crystal & symmetry & case & method & remark & result & measured \\
\hline
Fe3NiSb3As5 & Pm & - & PET-OMat-S (machine-learned potential) & - & cell volume per atom 17.6 Å³ per atom & - \\
Sn$_{4}$MgSeTe$_{4}$ & I4mm & - & DFT (PBE) & - & cell volume per atom 30.9 Å³ per atom & - \\
Ba$_{2}$H$_{6}$CoO$_{6}$ & P2$_{1}$/c & +3.6% biaxial strain in the (010) plane & r2SCAN meta-GGA & - & maximum spin magnetic moment on a single atom 2.548 μB & - \\
ordered Zr$_{0.5}$Ti$_{0.5}$Si$_{2}$ & Amm2 & - & DFT (PBEsol) & - & DOS at E$_{F}$ 0.205 states/eV per atom & - \\
HfGe$_{3}$O$_{8}$ & Immm & - & r2SCAN meta-GGA & - & calculated E$_{g}$ (direct) 1.940 eV & - \\
Ru$_{4}$Ge$_{3}$C & R3 & - & PET-OMat-S (machine-learned potential) & - & stiffness matrix element C44 43.94 GPa; VRH Poisson's ratio 0.340; isotropic aggregate V$_{P}$ 5.138 km s⁻¹; transverse acoustic velocity v$_{T}$ in polycrystalline form 2.530 km s⁻¹; Debye temperature from elastic wave velocities 352.8 K & - \\
TiMoCSn & Pmm2 & - & DFT (PBE) & - & density of electronic states g(E) within roughly 0.2 eV on either side of the Fermi level 1.106 states/eV per atom & - \\
Na$_{2}$Tl$_{2}$OBr$_{2}$ & I4/mmm & - & DFT-LDA & - & m$_{h}$* (harmonic average over directions) 0.470 mₑ & - \\
CrF3 & R-3c & - & DFT (PBEsol) & - & maximum spin magnetic moment on a single atom 2.819 μB & ordered moment 3 μB (for Cr, 4.2 K) \\
Sb2FeAlO6 & C2/m & - & MACE-MPA-0 (machine-learned potential) & - & cell volume per atom 12.3 Å³ per atom & - \\
CuAl3 & Pm-3m & - & PET-OMAD-S (machine-learned potential) & - & VRH shear modulus G 33.77 GPa; Hill-averaged Young's modulus 89.42 GPa; total energy with respect to the P-3m1 structure -1.96 meV/atom; VRH Poisson's ratio 0.324; isotropic aggregate V$_{P}$ 5.638 km s⁻¹; transverse acoustic velocity v$_{T}$ in polycrystalline form 2.878 km s⁻¹ & - \\
W2Mo2SSe7 & P3m1 & - & PET-OMAD-S+D3(BJ) (machine-learned potential) & - & cell volume per atom 18.4 Å³ per atom & - \\
ScSbTe$_{3}$ & - & ultrathin sheet & AM05 & doubtful & CBM depth below vacuum 3.32 eV & - \\
T2-Al$_{2}$MgC$_{2}$ & - & -1.6% biaxial strain in the (11-20) plane & DFT-LDA & doubtful & m$_{h}$* (harmonic average over directions) 0.634 mₑ & - \\
tetragonal Mn$_{2}$Sb & P4/nmm & +3% uniaxial strain along [001] & DFT (PBE) & - & unit-cell parameter a 3.881 angstrom; unit-cell parameter c 6.657 angstrom; ρ 7.673 g/cm³; average nearest-neighbor distance 2.688 angstrom; shortest center-to-vertex distance in the Sb coordination polyhedron 2.750 angstrom; longest Sb bond length in the first coordination shell 2.843 angstrom & unstrained Mn2Sb (C38 type, P4/nmm): a = 4.09, c = 6.57 Å; unstrained Mn2Sb (tetragonal, P4/nmm): density 6.99 g/cm³ \\
Cu$_{3}$InO$_{2}$ & R-3m & +2.4% biaxial strain in the (0001) plane & CHGNet 0.3.0 (machine-learned potential) & - & lowest q = 0 optical phonon frequency ν$_{opt}$ (minus sign if imaginary) 63.17 cm⁻¹ & - \\
ordered Cd$_{0.25}$Zn$_{0.75}$Te & R3m & - & DFT (PBE) & - & m$_{h}$* (harmonic average over directions) 0.188 mₑ & - \\
WZ AlAs & - & +3% biaxial strain in the (0001) plane, other dimensions held & DFT (PBEsol) & doubtful & orientationally averaged electronic relative permittivity ε$_{r}$,∞ 9.902; orientationally averaged refractive index in the long-wavelength limit 3.147 & unstrained AlAs (F-43m): refractive index 2.95 (at 850 nm); unstrained AlAs (zincblende, F-43m): electronic permittivity 8.16 \\
Ca2TiRuO6 & I4/m & - & HSE06 hybrid DFT & - & calculated electronic band gap 0.00 eV & - \\
ordered In$_{0.5}$Al$_{0.5}$Sb & P3m1 & +2% uniaxial strain along [11-20] & DFT-LDA & - & lowest q = 0 optical phonon frequency ν$_{opt}$ (minus sign if imaginary) 36.76 cm⁻¹ & - \\
rock-salt LiCl & - & +1% uniaxial strain along [111] & PET-MAD-S 1.6 (machine-learned potential) & - & elastic strain energy 0.334 meV/atom; uniaxial stress (tension positive) 0.627 GPa & - \\
Ga$_{7}$N$_{4}$P$_{3}$ & R3m & +3% uniaxial strain along [0001] & DFT (PBEsol) & - & unit-cell parameter a 3.435 angstrom; unit-cell parameter c 61.87 angstrom; ρ 5.019 g/cm³; average nearest-neighbor distance 2.078 angstrom; shortest center-to-vertex distance in the P coordination polyhedron 2.249 angstrom; longest P bond length in the first coordination shell 2.421 angstrom & - \\
NbTa$_{2}$Si$_{6}$ & C222 & at 5 GPa & DFT (PBE) & - & unit-cell parameter a 4.761 angstrom; unit cell dimension b 8.250 angstrom; unit-cell parameter c 6.553 angstrom; ρ 8.042 g/cm³; average nearest-neighbor distance 2.563 angstrom; shortest center-to-vertex distance in the Ta coordination polyhedron 2.598 angstrom & - \\
VTaO$_{4}$ & Cmmm & on the lattice of TaNbO4 & DFT (PBEsol) & - & density of electronic states g(E) within roughly 0.2 eV on either side of the Fermi level 0.488 states/eV per atom; spin polarization near the Fermi level 81.39 %; maximum spin magnetic moment on a single atom 1.602 μB & - \\
GaVO4 & I-4m2 & - & PBE0 & - & calculated E$_{g}$ (direct) 2.506 eV & - \\
Ca2RuNbO6 & I4/m & on the lattice of Sr2RuNbO6 & DFT (PBE) & - & average nearest-neighbor distance 2.116 angstrom; mean distance d$_{avg}$ of the 12 nearest atoms from the Ca site 2.843 angstrom & - \\
CdI2-type SnSe$_{2}$ & - & -2.25% uniaxial strain along [1-100], other dimensions held & DFT-LDA & doubtful: the gap is so narrow that the bands may be crossed or inverted & calculated E$_{g}$ (direct) 0.895 eV & unstrained SnSe2 (CdI2 type, P-3m1): smallest direct gap 1.62 eV (single crystal, 300 K, forbidden direct transitions, optical absorption edge) \\
ordered AlAs$_{0.8}$Sb$_{0.2}$ & I-4m2 & - & HSEsol & - & calculated electronic band gap 1.76 eV & - \\
FeB$_{2}$ & P6/mmm & +2.4% uniaxial strain along [0001] & DFT (PBEsol) & doubtful & elastic strain energy 3.130 meV/atom & - \\
ordered ZnS$_{0.5}$Se$_{0.5}$ & P3m1 & -1.5% biaxial strain in the (0001) plane & DFT (PBE) & - & m$_{h}$* (harmonic average over directions) 0.321 mₑ; elastic strain energy 4.408 meV/atom; avg. in-plane stress (+ = tension) -2.037 GPa & - \\
ordered Sn$_{0.2}$Si$_{0.8}$ & R3m & - & DFT (PBEsol) & - & ρ 3.391 g/cm³; average nearest-neighbor distance 2.394 angstrom; unit-cell parameter a 3.993 angstrom; unit-cell parameter c 49.17 angstrom; mean distance d$_{avg}$ of the 4 nearest atoms from the Sn site 2.533 angstrom & - \\
MoVS2Te2 & P3m1 & -1.5% uniaxial strain along [1-100] & PBE+D3(BJ) & - & magnetization M 0.12 Bohr magnetons per atom & - \\